{"compound": "hexagonal Co2Al5", "space_group": "P6_3/mmc, hexagonal", "method": "OFR2", "Co spin moment [μ_B]": 0.00}